crystal  symmetry  functional  result
MgLaLuO4  Aem2  r²SCAN  electron band mass 1.24 m_e
Sc3RuGa3Ge2  P-62m  MACE-MPA-0 (machine-learned potential)  V/N 17.5 Å³/atom